Computed values

## F5 Fr1 Mn1 Rb1 (No. 47), O substituting for F (OF) (5-fold site), substituted fraction x = 1/20
r2SCAN+rVV10 results
net spin moment of the cell: 1 μB
largest spin moment on one atom: 3.410 μB

## La2 Ni1 O6 Zn1 (No. 12), neutral Zn monovacancy (VZn), 40-atom supercell
r2SCAN+rVV10 results
net spin moment of the cell: 1.995 μB
largest spin moment on one atom: 0.122 μB